SeO2 [P212121] by r²SCAN+rVV10 -> formation energy from the elements -0.7 eV atom⁻¹ [expt.: SeO2 (P42/mbc): formation enthalpy = -230 kJ/mol (298 K)]